First-principles data

| Formula | Symmetry | System | Theory | Remark | Result |
|---|---|---|---|---|---|
| CoAsO4 | C2/m | nanosheet, layer count 2 | r2SCAN+D3(BJ) | - | electron effective mass 0.87 m_0 |
| Cs2AuCdO | P-1 | neutral Cs vacancy defect (3-fold site), cell size N_atoms = 30 | GAM | - | average DOS within approximately ±0.4 eV of the Fermi level 0.172 states/eV per atom |
| ThIrBi | - | (110) film, about 7 Å thick, with Y for the outermost Th | HSEsol | - | calculated energy band gap 0.00 eV |
| LaSn | Cmcm | (001) slab, 13.2 Å slab | PBEsol | - | work function φ 3.21 eV |
| Co2Ag2Cu | - | (001) film, about 11 Å thick (on the ordered crystal's own axes), with Ni for the outermost Ag | r2SCAN | - | average DOS within approximately ±0.2 eV of the Fermi level 0.768 states/eV per atom; degree of spin polarisation around E_F -67.40 %; maximum site-projected spin moment 2.003 μB |
| Ti2NbVSi4 | Pmmm | Pb substituting for Ti (next to 4 Nb and 8 Si), 25% Pb | PBEsol | - | average DOS within approximately ±0.4 eV of the Fermi level 0.577 states/eV per atom |
| Ga2Al2BAs5 | R3m | (11-20) slab, 3.9 Å slab | r2SCAN | - | calculated direct band gap 2.039 eV |
| BaYB12 | Fm-3m | neutral interstitial Y, 56-atom supercell, referenced to the pure elements | HSE06 | doubtful: it includes the strain energy of another functional's geometry | energy of formation 4.52 eV |
| AgCd2GaSe4 | Pm | Al substituting for Ga, 1 in 4 | PBEsol | - | ΔE_sub -0.62 eV |
| WPt5 | Cmmm | neutral Pt vacancy (site 2 of 3), 36-atom cell, Pt-rich | MS0 | doubtful: it includes the strain energy of another functional's geometry | energy of formation 1.52 eV |
| MgPt4NiPd3 | Fmm2 | - | PBEsol | - | magnetic moment 0.08 Bohr magnetons per atom |
| InSbS3 | C2/m | sheet, 1 layer | HISS | - | calculated direct band gap 2.528 eV; hole effective mass (harmonic mean over directions) 0.749 m_0 |
| Y3Mn2Ge7 | P2/m | neutral antisite Ge on the Mn sublattice, cell size N_atoms = 24 | r2SCAN | - | average outward breathing displacement of the defect's nearest neighbours 0.185 Å; largest displacement magnitude among host-lattice atoms 0.371 Å |
| Y6RhZn5 | Cmmm | - | PBEsol | without LO-TO splitting | ω_max(Γ) 183 cm^-1 |
| Ni6GeTe2 | I4mm | - | r2SCAN | - | K_0 124 GPa |
| Sr3STeSe | P2/m | - | GLLB-SC | - | hole effective mass (harmonic mean over directions) 0.554 m_0 |
| NaSe | P6_3/mmc | (11-20) slab, 11.6 Å slab | HISS | - | calculated direct band gap 1.957 eV |
| MgSn2O3 | Pmm2 | nanosheet, 1L nanosheet | HSE06+D3 | doubtful | E_vac − E_CBM 1.46 eV |
| InGaAl2N4 | I-42m | neutral Ga vacancy defect, cell size N_atoms = 32 | r2SCAN+rVV10 | - | total spin moment per cell 3 μB; maximum site-projected spin moment 0.489 μB |
| La2Co2GeSi | P4mm | - | HSE06 | doubtful: it relaxed to a cell whose proportions differ from the given one's by over 8% | atomic volume 21.6 A^3/atom |
| CdHg2ZnS4 | I-42m | (100) slab, 11.5 Å slab | LDA | - | E_vac − E_CBM 5.46 eV |
| Cs3GaF6 | R-3 | (11-20) slab, 13.4 Å slab | optPBE-vdW | - | E_vac − E_CBM 2.15 eV |
| Mg2CoZn3 | R-3m | neutral Co vacancy defect, cell size N_atoms = 24 | BEEF-vdW | - | average DOS within approximately ±0.4 eV of the Fermi level 0.517 states/eV per atom; degree of spin polarisation around E_F -19.84 %; total spin moment per cell 2.263 μB; maximum site-projected spin moment 0.741 μB |
| Cs2KIrH6 | Fm-3m | - | r2SCAN | - | electron effective mass 0.81 m_0 |
| KBa2TlI6 | R3 | - | r2SCAN+D3(BJ) | - | calculated largest gap near E_F 4.343 eV; calculated energy of the lowest unoccupied state relative to the highest occupied state 4.343 eV |
| Y3Sc4N7 | Immm | C replacing N (site 3 of 4), sublattice concentration 1/14 | HSE06 | doubtful: a hybrid seldom loses a moment, so this one has probably kept a false state from its start | calculated largest gap near E_F 0.277 eV; calculated energy of the lowest unoccupied state relative to the highest occupied state 0.000 eV; total spin moment per cell 0.000 μB; maximum site-projected spin moment 0.000 μB |
| Mg3Hf2TiN6 | - | (100) film, about 13 Å thick (on the ordered crystal's own axes), with Ca for the outermost Mg | HSE06 | - | E_vac − E_CBM 1.41 eV |
| Hf2CuIn | I4/mmm | (100) slab, 4.4 Å slab | PBEsol | - | ionization potential 4.13 eV |
| Nb3Te2 | I4/mmm | - | LDA (VWN) | - | average DOS within approximately ±0.2 eV of the Fermi level 0.507 states/eV per atom |
| W3TeO12 | R-3 | - | LDA | doubtful: it includes the strain energy of another functional's geometry | heat of formation -2.19 eV/atom |
| VWMo2Si8 | Cmm2 | - | HISS+SOC | - | calculated energy band gap 0.00 eV |
| Rh3Ga | Pm-3m | (111) slab, 13.1 Å slab | BEEF-vdW | - | average DOS within approximately ±0.2 eV of the Fermi level 1.283 states/eV per atom |